Calculated properties

1. Ru substituting for Ni at the coincidence interface of Si-terminated NiSi2(111) with O-terminated α-quartz SiO2(0001), one solute atom per 0.88 nm², with SiO2 strained 2.4% and 2.4% to fit a 7:4 surface-cell match at 19.1° rotation: GGA-PBEsol (remark: the same calculation in r2SCAN missed its lab check; an idealized interface, with no sites tried inside the SiO2; the partner has distorted; the conductor would break within itself first; the bare oxygen-rich face may have a lower form) solute-induced change in the work of separation per solute atom in the Rice-Wang model, solute on the NiSi2 side after fracture (negative = embrittling) 0.19 eV